Simulation summary

Pt8Al intermetallic [I4/mmm] by HSEsol => calculated band gap Eg 0.00 eV
Se4Sn2Te2Ti [C2/m] by r²SCAN+rVV10 => calculated band gap Eg 0.00 eV
LaPt intermetallic [Fm-3m] by HSE06 hybrid DFT => calculated band gap Eg 0.00 eV; vs measured: LaPt (Cmcm): band gap 0 eV (a metal, no gap)
CuV2O6 [P-1], (110) surface, 6.4 Å film by HISS => calculated band gap Eg 4.50 eV
GdPd2In [Fm-3m] by HISS => calculated band gap Eg 0.00 eV
CdHg3S2Te2 [Amm2] by HSE06 hybrid DFT => calculated band gap Eg 0.27 eV
Ni2InGa2, (10-10) film, about 11 Å thick (on the ordered crystal's own axes), with Al for the outermost Ga by r2SCAN meta-GGA => calculated band gap Eg 0.00 eV
CoPdZn2 intermetallic [P4/mmm], (110) slab, 6.2 Å slab by r2SCAN meta-GGA => calculated band gap Eg 0.00 eV
TiRuAgAl intermetallic [I-4m2], (100) slab, 7.5 Å slab by HSE06 hybrid DFT => calculated band gap Eg 0.00 eV
TiCo intermetallic [Pnma], (100) slab, 5.2 Å slab by HISS => calculated band gap Eg 0.00 eV; vs measured: bulk TiCo (Pm-3m): band gap 0 eV (a metal, no gap)
CSb2Sc2Y2 [I4/mmm] by HSEsol => calculated band gap Eg 0.00 eV
HgPb2Se2SnTe2 [P2/m] by HSE06 hybrid DFT (remark: doubtful: the cells may differ in a second way, such as a distortion that only some of them made, so their differences needn't come from the stated change) => calculated band gap Eg 0.00 eV
Sc5Pt4Sn intermetallic [P4/mmm], (110) slab, 9.2 Å slab by r2SCAN meta-GGA => calculated band gap Eg 0.00 eV
Au4Ag3 intermetallic [Immm], (001) slab, 10.0 Å slab by HSE06 hybrid DFT => calculated band gap Eg 0.00 eV
Ag2BInSe4 [I-4] by HSE06 hybrid DFT => calculated band gap Eg 1.53 eV
MgSc2Co intermetallic [P4/mmm], (110) slab, 4.4 Å slab by HISS => calculated band gap Eg 0.00 eV
YPtAg [Cmcm], (010) surface, 4.8 Å film by HSE06 hybrid DFT => calculated band gap Eg 0.00 eV
CaAl4 intermetallic [I4/mmm], (100) slab, 4.3 Å slab by r2SCAN meta-GGA => calculated band gap Eg 0.00 eV
calcium lanthanum telluride (CaLa4Te5) [I4/mmm], (100) slab, 9.0 Å slab by HISS => calculated band gap Eg 0.00 eV
BaNOY(100) surface [Pca2_1], 7.1 Å slab by HISS => calculated band gap Eg 2.10 eV
Ba7SrS8 [P-6m2] by HSE06 hybrid DFT => calculated band gap Eg 2.86 eV
vanadium niobium oxide (VNbO4) [C2/m], (001) slab, 18.7 Å slab by HSE06 hybrid DFT => calculated band gap Eg 2.38 eV
ruthenium metal (Ru) [R-3m], (0001) slab, 4.3 Å slab by OFR2 => calculated band gap Eg 0.00 eV; vs measured: bulk Ru (hexagonal, P63/mmc): band gap 0 eV (a metal, no gap)
MnCoPd2Ni8 [P-1] by BEEF-vdW => calculated band gap Eg 0.00 eV
Rb2Te5 [C2/m], (110) surface, 13.5 Å film by GW (G0W0@r²SCAN) => calculated band gap Eg 1.99 eV
CClGd2 [R-3m] by PBEsol+SOC => calculated band gap Eg 0.00 eV
Zr3Ti2N5 [Immm], (010) surface, 8.9 Å film by HSE06 hybrid DFT => calculated band gap Eg 0.00 eV
AsS3Sc4 [I4/mmm] by HSE06 hybrid DFT => calculated band gap Eg 0.00 eV
Ca3Mg4Y2 [P-3m1], (0001) surface, 10.2 Å film by r²SCAN+SOC => calculated band gap Eg 0.00 eV
In3AsS2 [Immm], (010) surface, 11.1 Å film by HSE06 hybrid DFT => calculated band gap Eg 0.00 eV
RuNiCu4 [P4/mmm] by HSE06 hybrid DFT => calculated band gap Eg 0.00 eV
niobium molybdenum telluride (Nb2MoTe6) [C2/m], ultrathin sheet, layer number N = 1 by DFT-LDA => calculated band gap Eg 0.00 eV